First-principles data

- InPtF6 (space group P-1), neutral platinum vacancy, 32-atom host supercell, chemical potentials taken from the elemental phases: r2SCAN+D3(BJ) defect formation enthalpy ΔH_f -0.43 eV
- MoZrN2 (space group P-6m2), neutral nitrogen vacancy (next to 2 Mo and 3 Zr), 32-atom host supercell, chemical potentials taken from the elemental phases: SevenNet-l3i5 (machine-learned potential) defect formation enthalpy ΔH_f 2.10 eV
- In4NAs2Sb (space group R3m), neutral indium vacancy (next to 3 As and 1 Sb), 32-atom host supercell, chemical potentials taken from the elemental phases: r2SCAN+SOC (remark: doubtful: it includes the strain energy of another functional's geometry) defect formation enthalpy ΔH_f 2.57 eV
- ordered Zr0.4Ti0.6C (space group R-3m), neutral carbon vacancy (site 2 of 3), 40-atom host supercell, chemical potentials taken from the elemental phases: SevenNet-0 (machine-learned potential) defect formation enthalpy ΔH_f 1.02 eV
- Cu3CaS3 (space group R-3), neutral copper on the sulfur site, 28-atom host supercell, chemical potentials taken from the elemental phases: DFT-HSE06 (remark: doubtful: it includes the strain energy of another functional's geometry) defect formation enthalpy ΔH_f 2.35 eV
- ordered Cd0.25Zn0.75O (space group Pm), neutral zinc vacancy (site 2 of 6), 32-atom host supercell, chemical potentials taken from the elemental phases: r2SCAN+D3(BJ) (remark: doubtful: it includes the strain energy of another functional's geometry) defect formation enthalpy ΔH_f 6.01 eV
- Ga6InSb7 (space group P1), neutral antimony vacancy (site 2 of 4), 28-atom host supercell, chemical potentials taken from the elemental phases: DFT (LDA) (remark: doubtful: it includes the strain energy of another functional's geometry) defect formation enthalpy ΔH_f 3.13 eV
- Cu2Au4Sr3 (space group C2/m), neutral oxygen interstitial, 27-atom host supercell, chemical potentials taken from the elemental phases: DFT-PBEsol defect formation enthalpy ΔH_f -2.77 eV
- Rh2LaP2 (space group P3_221), neutral phosphorus on the rhodium site (site 2 of 2), 30-atom host supercell, chemical potentials taken from the elemental phases: r2SCAN+SOC (remark: doubtful: it includes the strain energy of another functional's geometry) defect formation enthalpy ΔH_f 2.56 eV
- ZrHf5C6 (space group P-3m1), neutral hydrogen interstitial, 36-atom host supercell, chemical potentials taken from the elemental phases: rMS-RPBEl (remark: doubtful: it includes the strain energy of another functional's geometry) defect formation enthalpy ΔH_f 0.87 eV
- BiAg2SrF8 (space group P-1), neutral bismuth on the silver site, 36-atom host supercell, chemical potentials taken from the elemental phases: SevenNet-l3i5 (machine-learned potential) defect formation enthalpy ΔH_f -5.31 eV
- Rh6LaSe8 (space group R-3), neutral selenium vacancy (3-fold site), 30-atom host supercell, chemical potentials taken from the elemental phases: DFT-PBEsol defect formation enthalpy ΔH_f 2.01 eV
- Al3Pd4Ti (space group R-3m), neutral aluminum vacancy (site 2 of 2), 32-atom host supercell, chemical potentials taken from the elemental phases: DFT-HSE06 (remark: doubtful: it includes the strain energy of another functional's geometry) defect formation enthalpy ΔH_f 2.24 eV
- Ti4C3O (space group Cmmm), neutral oxygen vacancy, 32-atom host supercell, chemical potentials taken from the elemental phases: AM05 (remark: doubtful: it includes the strain energy of another functional's geometry) defect formation enthalpy ΔH_f 4.70 eV
- CaTaGe (space group P4/nmm), neutral Ta vacancy, 24-atom cell, from the pure elements: DFT-r2SCAN defect formation enthalpy ΔH_f 2.76 eV
- Ga3ZnPt4La2 (space group P-4m2), neutral platinum vacancy (site 2 of 3), 30-atom host supercell, chemical potentials taken from the elemental phases: DFT-r2SCAN defect formation enthalpy ΔH_f 1.64 eV
- Ir4LaB4 (space group P4_2/n), neutral boron vacancy, 36-atom host supercell, chemical potentials taken from the elemental phases: DFT-HSE06 (remark: doubtful: it includes the strain energy of another functional's geometry) defect formation enthalpy ΔH_f 1.67 eV
- AuCs2As (space group Cmcm), neutral arsenic vacancy, 32-atom host supercell, chemical potentials taken from the elemental phases: MACE-MPA-0 (machine-learned potential) (remark: doubtful: it relaxed to a cell whose proportions differ from the given one's by over 8%) defect formation enthalpy ΔH_f 1.98 eV
- ordered Ga0.5Al0.5Sb (space group P-4m2), neutral gallium vacancy (site 2 of 2), 48-atom host supercell, chemical potentials taken from the elemental phases: DFT-r2SCAN (remark: doubtful) defect formation enthalpy ΔH_f 2.55 eV
- CrI3 (space group P-31m), neutral I vacancy, 24-atom cell, Cr-rich: r2SCAN+rVV10 defect formation enthalpy ΔH_f 0.86 eV
- Ga4SrBaO8 (space group P-31m), neutral lithium interstitial, 42-atom host supercell, chemical potentials taken from the elemental phases: DFT-HSE06 (remark: doubtful: it includes the strain energy of another functional's geometry) defect formation enthalpy ΔH_f 1.21 eV
- InMnV6 (space group Pm-3), neutral indium vacancy, 32-atom host supercell, chemical potentials taken from the elemental phases: MS-PBEl (remark: doubtful: it includes the strain energy of another functional's geometry) defect formation enthalpy ΔH_f 2.86 eV
- AlAu5Mn (space group P4/mmm), neutral manganese on the aluminum site, 28-atom host supercell, chemical potentials taken from the elemental phases: SevenNet-0 (machine-learned potential) defect formation enthalpy ΔH_f 1.21 eV
- ordered CaMg1.5Zn0.5 (space group P6_3/mmc), neutral magnesium vacancy, 36-atom host supercell, chemical potentials taken from the elemental phases: DFT-HSE06 (remark: doubtful: it includes the strain energy of another functional's geometry) defect formation enthalpy ΔH_f 0.99 eV